amorphous Si45Al30B25 oxynitride with 19% N; DFT-r2SCAN (remark: a learned potential made the glass); static relative permittivity ε_r: 5.438